Hf2CrRh (1 1 0) in P4/mmm, No. 123, thickness t = 4.5 Å by r2SCAN meta-GGA -> mean distance to the closest neighbouring atom 2.669 Å, film thickness t from the outermost nuclear positions 2.353 Å, separation of the closest pair of atoms 2.657 Å
La6ZnIn (1 0 0) in I4/mmm, No. 139, thickness t = 10.6 Å by r2SCAN meta-GGA -> mean distance to the closest neighbouring atom 3.302 Å, film thickness t from the outermost nuclear positions 8.525 Å, separation of the closest pair of atoms 3.208 Å
CaY2Ag6 in P6/mmm, (10-10) surface, 14.0 Å film by r2SCAN meta-GGA -> mean distance to the closest neighbouring atom 2.876 Å, film thickness t from the outermost nuclear positions 12.00 Å, separation of the closest pair of atoms 2.707 Å
GaAl4N2P3 (1 0 0) in I-4m2, No. 119, thickness t = 7.2 Å by r2SCAN meta-GGA -> mean distance to the closest neighbouring atom 2.051 Å, film thickness t from the outermost nuclear positions 6.081 Å, separation of the closest pair of atoms 1.861 Å
Y3Ag2Si4 (0 1 0) in C2/m, No. 12, thickness t = 6.3 Å by r2SCAN meta-GGA -> mean distance to the closest neighbouring atom 2.578 Å, film thickness t from the outermost nuclear positions 4.318 Å, separation of the closest pair of atoms 2.296 Å
AgCuIn2Bi2 in F222, (110) surface, 7.2 Å film by r2SCAN meta-GGA -> mean distance to the closest neighbouring atom 2.759 Å, film thickness t from the outermost nuclear positions 7.338 Å, separation of the closest pair of atoms 2.676 Å
Mg3Ir2PdIn3 (10-10) in P-62m, No. 189, thickness t = 6.6 Å by r2SCAN meta-GGA -> mean distance to the closest neighbouring atom 2.680 Å, film thickness t from the outermost nuclear positions 5.246 Å, separation of the closest pair of atoms 2.652 Å
Au6Ag5Cu (0 0 1) in Immm, No. 71, thickness t = 18.2 Å by r2SCAN meta-GGA -> mean distance to the closest neighbouring atom 2.819 Å, film thickness t from the outermost nuclear positions 16.44 Å, separation of the closest pair of atoms 2.753 Å
NbSe5 in Cmcm, sheet, 3 layers by r2SCAN+D3(BJ) -> mean distance to the closest neighbouring atom 2.510 Å, vertical height h between the lowest and highest atoms 18.34 Å, mean interlayer distance 6.785 Å
Pd5Ni7 (1 0 0) in C2/m, No. 12, thickness t = 5.8 Å by r2SCAN meta-GGA -> mean distance to the closest neighbouring atom 2.496 Å, film thickness t from the outermost nuclear positions 4.482 Å, separation of the closest pair of atoms 2.447 Å
TaRhCoZn in I-4m2, (100) surface, 8.0 Å film by r2SCAN meta-GGA -> mean distance to the closest neighbouring atom 2.526 Å, film thickness t from the outermost nuclear positions 6.417 Å, separation of the closest pair of atoms 2.451 Å
RhNbO4, film with its surfaces parallel to the (001) planes, ca. 13 Å thick, in the ordered crystal's own setting, outermost O sites occupied by Se by GGA-PBEsol -> mean distance to the closest neighbouring atom 2.007 Å, vertical height h between the lowest and highest atoms 13.49 Å, separation between a replacement atom and the closest atom in the rest of the thin film 2.357 Å
HgZn4S2Te3 in Cm, (010) surface, 6.2 Å film by HSE06 hybrid DFT -> mean distance to the closest neighbouring atom 2.425 Å, film thickness t from the outermost nuclear positions 4.944 Å, separation of the closest pair of atoms 2.278 Å
Sc4HfNi5 (1 1 0) in P4/mmm, No. 123, thickness t = 8.8 Å by r2SCAN meta-GGA -> mean distance to the closest neighbouring atom 2.568 Å, film thickness t from the outermost nuclear positions 6.902 Å, separation of the closest pair of atoms 2.508 Å
MnCoSn4 in I422, (100) surface, 6.4 Å film by GGA-PBEsol -> mean distance to the closest neighbouring atom 2.574 Å, film thickness t from the outermost nuclear positions 5.253 Å, separation of the closest pair of atoms 2.538 Å
ordered In0.8Ga0.2As0.6Sb0.4 (0 1 0) in Cm, No. 8, thickness t = 6.6 Å by r2SCAN meta-GGA -> mean distance to the closest neighbouring atom 2.609 Å, film thickness t from the outermost nuclear positions 5.185 Å, separation of the closest pair of atoms 2.428 Å
NbW2Mo (1 1 0) in F-43m, No. 216, thickness t = 9.0 Å by r2SCAN meta-GGA -> mean distance to the closest neighbouring atom 2.683 Å, film thickness t from the outermost nuclear positions 6.797 Å, separation of the closest pair of atoms 2.645 Å
Sc4Pd2AuIn (11-20) in R-3m, No. 166, thickness t = 4.7 Å by r2SCAN meta-GGA -> mean distance to the closest neighbouring atom 2.682 Å, film thickness t from the outermost nuclear positions 2.889 Å, separation of the closest pair of atoms 2.589 Å
Sc4Pt2CuZn, (11-20) film, about 9 Å thick ({110} on the underlying cubic axes), with Au for the outermost Cu by GGA-PBEsol -> mean distance to the closest neighbouring atom 2.696 Å, vertical height h between the lowest and highest atoms 7.159 Å, separation between a replacement atom and the closest atom in the rest of the thin film 2.797 Å
ZnSiO3 (0 1 0) in Pnc2, No. 30, thickness t = 3.6 Å by HSE06 hybrid DFT -> mean distance to the closest neighbouring atom 1.752 Å, film thickness t from the outermost nuclear positions 2.342 Å, separation of the closest pair of atoms 1.624 Å
Y4ZnGa3 (0 1 0) in Imm2, No. 44, thickness t = 6.4 Å by r2SCAN meta-GGA -> mean distance to the closest neighbouring atom 2.788 Å, film thickness t from the outermost nuclear positions 4.198 Å, separation of the closest pair of atoms 2.575 Å
Ti3MoC4 in I4/mmm, (100) surface, 10.7 Å film by r2SCAN meta-GGA -> mean distance to the closest neighbouring atom 2.091 Å, film thickness t from the outermost nuclear positions 8.712 Å, separation of the closest pair of atoms 1.958 Å
Y3CoAl3Sn2 in P-62m, (10-10) surface, 12.4 Å film by r2SCAN meta-GGA -> mean distance to the closest neighbouring atom 2.735 Å, film thickness t from the outermost nuclear positions 10.81 Å, separation of the closest pair of atoms 2.602 Å
Fe4NiAl5 (1 1 0) in P4/mmm, No. 123, thickness t = 6.1 Å by GGA-PBEsol -> mean distance to the closest neighbouring atom 2.435 Å, film thickness t from the outermost nuclear positions 4.349 Å, separation of the closest pair of atoms 2.396 Å